Calculated properties

According to RPBE on r2SCAN geometries, Rh migration by the vacancy mechanism in TiSi (Pnma) (on Si's site, paired with a vacancy of Si, axes b < c < a) (remark: not checked against measurements) has a binding energy of the solute–vacancy pair (positive values mean binding) of 0.27 eV.
According to RPBE on r2SCAN geometries, vacancy-mediated Li diffusion in Ti2CN (No. 141) (ordered alloy, substitutional on the Ti site, paired with a Ti vacancy) (remark: not checked against measurements) has a binding energy of the solute–vacancy pair (positive values mean binding) of -0.12 eV.
According to PBEsol on r2SCAN geometries, K migration by the vacancy mechanism in ZrB2 (P6/mmm) (on Zr's site, paired with a vacancy of Zr) (remark: not checked against measurements; may not be converged with the cell's size) has a binding energy of the solute–vacancy pair (positive values mean binding) of -0.33 eV.
According to RPBE on r2SCAN geometries, vacancy-mediated Cu diffusion in ZrSi2 (No. 63) (replacing Si, paired with a vacancy on the Si sublattice, axis lengths c < a < b) (remark: not checked against measurements) has a binding energy of the solute–vacancy pair (positive values mean binding) of -0.24 eV.
According to RPBE on r2SCAN geometries, Cr migration by the vacancy mechanism in TaSi2 (P6222) (on Ta's site, paired with a vacancy of Ta) (remark: not checked against measurements) has a binding energy of the solute–vacancy pair (positive values mean binding) of 0.21 eV.
At the PBEsol on r2SCAN geometries level, vacancy-mediated Ru diffusion in TaB2 (No. 191) (Ta-site substitutional–vacancy pair, vacancy also on the Ta site) (remark: not checked against measurements) shows a binding energy of the solute–vacancy pair (positive values mean binding) of -0.02 eV.
At the PBEsol on r2SCAN geometries level, vacancy-mediated Sn diffusion in AlTi2C (No. 194) (Al-site substitutional–vacancy pair, vacancy also on the Al site) (remark: not checked against measurements) shows a binding energy of the solute–vacancy pair (positive values mean binding) of 0.13 eV.
At the PBEsol on r2SCAN geometries level, Y migration by the vacancy mechanism in IrSi (Pnma) (on Ir's site, paired with a vacancy of Ir, axes b < a < c) (remark: not checked against measurements; the host rearranges differently round the pair and the lone vacancy; in the lowest pair an atom of Si has filled the Ir vacancy and left its own site empty) shows a binding energy of the solute–vacancy pair (positive values mean binding) of 0.70 eV.
At the optB86b-vdW on r2SCAN geometries level, vacancy-mediated Mo diffusion in AlSc (No. 221) (Mo substituting for Sc together with an Sc vacancy as the initial state, whose lowest-energy solute-vacancy complex places Mo on an Al site) (remark: not checked against measurements; the host rearranges differently round the pair and the lone vacancy) shows a binding energy of the solute–vacancy pair (positive values mean binding) of 0.61 eV.
At the RPBE on r2SCAN geometries level, vacancy-mediated Mn diffusion in RuSi (No. 221) (Ru-site substitutional–vacancy pair, vacancy also on the Ru site) (remark: not checked against measurements) shows a binding energy of the solute–vacancy pair (positive values mean binding) of -0.05 eV.
At the r2SCAN meta-GGA level, La migration by the vacancy mechanism in RuAl (Pm-3m) (on Al's site, paired with a vacancy of Al) (remark: not checked against measurements; a structure wasn't relaxed in its final electronic state; the vacancy wasn't relaxed in its final electronic state; in the lowest pair an atom of Ru has filled the Al vacancy and left its own site empty) shows a binding energy of the solute–vacancy pair (positive values mean binding) of 1.02 eV.
According to r2SCAN meta-GGA, vacancy-mediated Co diffusion in TaN (No. 189) (Ta-site substitutional–vacancy pair, vacancy also on the Ta site) (remark: not checked against measurements; may not be converged with the cell's size) has a binding energy of the solute–vacancy pair (positive values mean binding) of -0.27 eV.